When the (11-20) surface of Nb2GaC (R-3m) (9.4 Å film) is calculated with GGA-PBEsol, the surface formation energy is 2.6 J m⁻².
When the (100) surface of TiV5 (Cmmm) (6.4 Å film) is calculated with HSE (remark: doubtful: it includes the strain energy of another functional's geometry), the surface formation energy is 2.5 J m⁻².
We ran BEEF-vdW on the (100) surface of Al6P5Sb (C2) (5.9 Å film) (remark: doubtful: it includes the strain energy of another functional's geometry) and found that its surface formation energy is 1.0 J m⁻².
When a CuInSTe(010) slab (Cc, No. 9) (4.1 Å film) is calculated with WC (remark: doubtful: it includes the strain energy of another functional's geometry), the surface formation energy is 0.4 J m⁻².
We ran HSE on the (010) surface of SrRh2Ga2 (Fddd) (5.2 Å film) (remark: doubtful: it includes the strain energy of another functional's geometry) and found that its surface formation energy is 1.3 J m⁻².
We ran SevenNet-0 (machine-learned potential) on a Pd2NiAu(11-20) slab (R-3m, No. 166) (4.1 Å film) and found that its surface formation energy is 1.5 J m⁻².
When the (100) surface of AgAl (C2/m) (12.2 Å film) is calculated with r2SCAN+D3(BJ)+SOC (remark: doubtful: it includes the strain energy of another functional's geometry), the surface formation energy is 1.5 J m⁻².
When the (110) surface of FrZnI3 (Cmc21) (14.5 Å film) is calculated with r²SCAN, the surface formation energy is 0.1 J m⁻².
We ran DFT-LDA on an Al2AsSb(11-20) slab (P3m1, No. 156) (6.3 Å film) (remark: doubtful: it includes the strain energy of another functional's geometry) and found that its surface formation energy is 0.7 J m⁻².
We ran GGA-PBEsol on the (110) surface of ScAg8Zn2 (C2/m) (11.9 Å film) and found that its surface formation energy is 1.4 J m⁻².
We ran EAM (force field) on a W2Co3Ni3(10-10) slab (R32, No. 155) (3.9 Å film) and found that its surface formation energy is 1.7 J m⁻².
When a Zr2VTe4(001) slab (C2/m, No. 12) (12.1 Å film) is calculated with GGA-PBEsol, the surface formation energy is 1.1 J m⁻².
We ran PET-OMat-S (machine-learned potential) on a RuNi2Al3(101) slab (P4/mmm, No. 123) (11.2 Å film) and found that its surface formation energy is 2.3 J m⁻².
We ran r²SCAN on an Y2IrNiAl(100) slab (Imm2, No. 44) (6.2 Å film) and found that its surface formation energy is 1.5 J m⁻².
When a Mg2LaAu4Zn(11-20) slab (R-3m, No. 166) (9.0 Å film) is calculated with PET-OMAD-S (machine-learned potential), the surface formation energy is 0.9 J m⁻².
We ran DFT-LDA on a Ta4WMo(110) slab (P4/mmm, No. 123) (6.8 Å film) (remark: doubtful: it includes the strain energy of another functional's geometry) and found that its surface formation energy is 3.0 J m⁻².
When the (100) surface of Sc2Cr2CSi2 (C2/m) (4.2 Å film) is calculated with HSE12s (remark: doubtful: it includes the strain energy of another functional's geometry), the surface formation energy is 1.2 J m⁻².
When a VPd5(010) slab (Cmmm, No. 65) (22.8 Å film) is calculated with PET-OMat-S (machine-learned potential), the surface formation energy is 1.4 J m⁻².
We ran HISS on a Cd4HgS4Se(010) slab (Imm2, No. 44) (6.3 Å film) (remark: doubtful: it includes the strain energy of another functional's geometry) and found that its surface formation energy is 0.4 J m⁻².
When an InGa2AlP4(11-20) slab (P3m1, No. 156) (3.9 Å film) is calculated with HSE, the surface formation energy is 0.6 J m⁻².
When the (100) surface of Sr2GdO4 (Pbam) (6.1 Å film) is calculated with GGA-PBEsol, the surface formation energy is 1.2 J m⁻².
We ran HSE on a La2NiGaSi2(100) slab (Imm2, No. 44) (8.3 Å film) (remark: doubtful: it includes the strain energy of another functional's geometry) and found that its surface formation energy is 1.3 J m⁻².
When a LiBaBi(11-20) slab (P6_3/mmc, No. 194) (7.5 Å film) is calculated with vdW-DF-cx, the surface formation energy is 0.9 J m⁻².
When a lanthanum titanium trioxide(001) slab (C2/m, No. 12) (5.8 Å film) is calculated with HSE (remark: doubtful: it includes the strain energy of another functional's geometry), the surface formation energy is 1.4 J m⁻².